{"compound": "K₄Au₇Ge₂ (potassium gold germanide)", "space_group": "R3̄m", "method": "r2SCAN", "bulk modulus [GPa]": 47}
{"compound": "Al₂SiTe", "space_group": "I4̄2d", "method": "HSE06", "calculated band gap [eV]": 1.6}
{"compound": "ScTaGe (scandium tantalum germanide)", "space_group": "I4/mmm", "system": "(001) facet", "method": "r2SCAN", "WF [eV]": 2.9}
{"compound": "Y₂BiO₂ (yttrium bismuth oxide)", "space_group": "I4/mmm", "method": "r²SCAN+rVV10", "degree of elongation of the equilibrium particle shape": 1, "Wulff shape flatness": 1.05, "dominant facet family's share of the equilibrium crystal shape (ECS) area [%]": 39, "average surface energy γ_avg of the Wulff particle [J/m^2]": 1.045, "formation energy at a particle size of 5 nm [eV/atom]": -2.821, "particle sphericity from the Wulff construction": 0.92}
{"compound": "Hg3Cd8WSe12", "space_group": "P1", "method": "r²SCAN+rVV10", "G [GPa]": 10, "Young's modulus E [GPa]": 28}
{"compound": "AgCuHgGeTe4", "space_group": "I-4", "system": "interstitial P", "method": "the study of a defect (r²SCAN, against HSE06's band edges)", "formation energy of the defect with the Fermi level at mid-gap, under growth conditions that favour it [eV]": 1.90, "midgap interstitial formation energy E_form relative to the elemental phase [eV]": 1.71}
{"compound": "(010)-oriented wolframite indium niobate surface", "method": "r²SCAN+rVV10", "electron affinity χ from a semilocal functional [eV]": 3.46, "semilocal ionization energy [eV]": 7.25}
{"compound": "SmSr₂SbO₆", "space_group": "P2₁/c", "method": "r2SCAN", "ε∞ (r2SCAN)": 3.76}
{"compound": "YIn₃S₆ (yttrium indium sulfide)", "space_group": "P2₁/m", "method": "r²SCAN+rVV10", "ΔHf [eV/atom]": -1.2}
{"compound": "(110)-oriented IrIn₇Ag₈Te₈Se₈ surface", "space_group": "C2", "method": "r²SCAN+rVV10", "remark": "perhaps lowered by a distortion", "γ_surf [J/m^2]": 0.5}
{"compound": "LuCu₆O₈ (lutetium copper oxide)", "space_group": "Fm3̄m", "method": "r²SCAN+U+rVV10", "bulk modulus [GPa]": 148}
{"compound": "(101̄1)-oriented titanium silicon carbide MAX phase surface", "method": "r2SCAN", "γ_surf [J/m^2]": 2.3}
{"compound": "Rb₂UO₄ (rubidium uranate)", "space_group": "I4/mmm", "method": "r2SCAN", "volume per atom [A^3/atom]": 19}
{"compound": "Sr2FeTaO6", "space_group": "P21/c", "method": "r2SCAN", "mass per unit volume [g/cm^3]": 6.74, "energy relative to the most stable decomposition products [meV/atom]": -30, "cohesion energy [eV/atom]": 6.27}
{"compound": "PrRh₂Ge₂ (praseodymium rhodium germanide)", "space_group": "I4/mmm", "method": "r2SCAN", "bulk modulus [GPa]": 131}
{"compound": "intermetallic MnCo₅Al₄", "space_group": "P4/mmm", "method": "r2SCAN", "volume per atom [A^3/atom]": 11}
{"compound": "CuIn2AsS2", "space_group": "I-4m2", "system": "(001) surface", "method": "r2SCAN", "γ_surf [J/m^2]": 0.3}
{"compound": "Ba₂VO₄ (barium vanadium oxide)", "space_group": "P2₁/c", "method": "HSE06", "volume per atom [A^3/atom]": 17}
{"compound": "(113)-oriented intermetallic Co₃Ni₈ surface", "space_group": "C2/m", "method": "RPBE", "ΔE_H (RPBE) [eV]": -0.42}
{"compound": "Pt₃Ge (platinum germanide)", "space_group": "I4/mcm", "method": "PBEsol", "volume per atom [A^3/atom]": 15}
{"compound": "AgMo₇Se₁₆ (silver molybdenum selenide)", "space_group": "Cm", "method": "r²SCAN+rVV10", "mass per unit volume [g/cm^3]": 6.69, "energy relative to the most stable decomposition products [meV/atom]": 141, "cohesion energy [eV/atom]": 4.21}
{"compound": "Heusler GaHfCo₂", "method": "r2SCAN", "lowest antisite pair formation energy [eV]": 2.22}
{"compound": "Ho2Ni3Si5", "space_group": "Ibam", "system": "(101) surface", "method": "r2SCAN", "r²SCAN ΔE_ads(O) [eV]": -1.32, "r²SCAN ΔE_ads(C) [eV]": 2.08, "carbon adsorption energy minus oxygen adsorption energy with the r2SCAN meta-GGA functional [eV]": 3.40}
{"compound": "intermetallic CaCu₂Ga₂", "space_group": "P4/nmm", "method": "r2SCAN", "degree of elongation of the equilibrium particle shape": 1, "Wulff shape flatness": 1.03, "dominant facet family's share of the equilibrium crystal shape (ECS) area [%]": 44, "average surface energy γ_avg of the Wulff particle [J/m^2]": 1.05, "formation energy at a particle size of 5 nm [eV/atom]": -0.194, "particle sphericity from the Wulff construction": 0.95}
{"compound": "TaIrTe4", "space_group": "Pmn21", "method": "r²SCAN+D4", "E_exf per unit area [meV Å⁻²]": 19.28}
{"compound": "Nb₂CS MAX phase", "space_group": "P6₃/mmc", "method": "r²SCAN+rVV10", "bulk modulus [GPa]": 204}
{"compound": "intermetallic Hf₆NiGa₂", "space_group": "P6̄2m", "method": "r²SCAN+rVV10", "bulk modulus [GPa]": 131}
{"compound": "Fe5Si3O12", "space_group": "Cc", "method": "HSE06", "calculated band gap [eV]": 2.1}
{"compound": "(110)-oriented intermetallic Zr₂AuZn surface", "space_group": "Pmmn", "method": "r2SCAN", "WF [eV]": 3.9}
{"compound": "Zr₅ZnSb₃ (zirconium zinc antimonide)", "space_group": "P6₃/mcm", "system": "(213̄0) facet", "method": "r2SCAN", "WF [eV]": 3.9}
{"compound": "intermetallic HfNiBi", "space_group": "F4̄3m", "method": "r²SCAN+rVV10", "mean E_vac for a set of vacancies [eV]": -0.99}
{"compound": "HgInGaSe₄ (mercury indium gallium selenide)", "space_group": "I4̄", "method": "r²SCAN+rVV10", "G [GPa]": 17, "Young's modulus E [GPa]": 44}